We ran r2SCAN on r2SCAN+rVV10 geometries on a surface Si atom (bonded to Si and 3 Ti, and to N of the adsorbate; 0.1 Å above the adsorbate-free surface's top heavy atom) beside intact adsorbed SiH2(NHtBu)2 on clean C54-TiSi2(001) (surface coverage 0.64 nm⁻²) (remark: the thin slab distorts; the surface is metastable, as it has a lower form; at best metastable, as a reacted form is lower) and found that its ground-state Bader charge of Si is -0.07 e and its net Bader charge of the core-ionized silicon atom, core-hole charge included is -0.66 e. We ran r2SCAN on HSE06 geometries on Lu on Hf's site in HfO2 in Pca21 (charge +1, spin 1, about C1 symmetry, nucleus: O with 3 Hf at 2.13 to 2.27 Å and 1 O at 2.35 Å, 4.41 Å from the atom with the most spin) (remark: a lower, rearranged state exists; the electron may be partly the host's own) and found that its CQ(¹⁷O) is -6.78 MHz and its spin-up minus spin-down electron count in the atom's Voronoi cell is 0.483 electrons. When the reaction TiCpCl3(g) + 2 SiHCl3(g) + 2 H2(g) → TiSi(s) + SiCl4(g) + CpH(g) + 5 HCl(g) is calculated with r2SCAN+rVV10//rev-vdW-DF2 (remark: this method missed its lab check, putting depositions too far uphill), the electronic contribution to the reaction energy is 5.11 eV, the Gibbs free energy of reaction at 200 °C and 1 bar partial pressure of each gas is 3.85 eV, the Gibbs free energy of reaction at 300 °C and 1 bar partial pressure of each gas is 3.59 eV and the Gibbs free energy of reaction at 400 °C and 1 bar partial pressure of each gas is 3.33 eV. When Sc substituting for Ta at a ⟨100⟩ edge dislocation in Ta (tantalum) in #229 (slip vector ⟨100⟩ on (011), line sense along ⟨011⟩, one defect per 9.3 Å of dislocation length) is calculated with GGA-PBEsol, the nearest-neighbor distance of Sc in the bulk is 2.90 angstrom and the Löwdin partial charge of Sc in bulk material is 0.31 e.